Computed values

At the hybrid DFT (HSE06) level, Rb₂ThAu₂Te₄ [C2/m, No. 12] shows a calculated band-gap energy of 1.43 eV.
According to hybrid DFT (HSE06), Ag₈CuNi [Cmmm, No. 65] (ε_biax = +3% in the (001) plane, all other strains zero) has a calculated band-gap energy of 0.00 eV.
According to DFT (PBEsol), Ir2CoNi [C2/m] has an average volume per atom of 12.5 Å3/atom.
At the DFT (r2SCAN) level, ScHfTaO6 [P42nm] (+4.5% uniaxial strain along [100]) shows an average volume per atom of 12.2 Å3/atom.
According to BEEF-vdW, Pt₂Al₃ [I4/mmm, No. 139] has a DOS within ~0.2 eV of EF of 0.267 states/eV per atom, an intraband plasma frequency ωp (isotropic average) of 6.197 eV, a basal-plane Drude plasma energy ħω_p of 7.277 eV, a bare c-axis plasma frequency ωp,c of 3.047 eV, a ⟨ρλ⟩ (orientational average) of 13.39 10⁻¹⁶ Ω m² and a ρ0λ within the basal plane of 9.687 10⁻¹⁶ Ω m².
According to DFT (r2SCAN), Al₄PAs₂Sb [Pmm2, No. 25] has an average volume per atom of 23.7 Å3/atom.
According to DFT (PBEsol), RbCaSbI₆ [P312, No. 149] has a Voigt–Reuss–Hill shear modulus of 3.11 GPa, a polycrystalline Young's modulus (Hill) of 8.30 GPa, an elastic stiffness c11 of 19.05 GPa, an elastic stiffness c12 of 11.22 GPa and an elastic stiffness c13 of 6.79 GPa.
According to WC, LaRhGa₅ [P4/mmm, No. 123] has an average volume per atom of 19.1 Å3/atom.
According to SevenNet-0 (machine-learned potential), WNi₂ [Immm, No. 71] ((001) plane strained biaxially by -1%) (remark: without LO-TO splitting) has a top zone-centre optical mode of 215 cm-1.
At the PET-OMat-S (machine-learned potential) level, WTiSi₄ [P4/nmm, No. 129] shows an elastic stiffness c44 of 155.7 GPa and a VRH Poisson's ratio of 0.227.
According to DFT (PBEsol), MgZnS₂ [R3m, No. 160] has a calculated band-gap energy of 2.37 eV.
At the DFT (PBEsol) level, Pt3Cu [P4/mmm] shows a ΔHf of -0.06 eV per atom.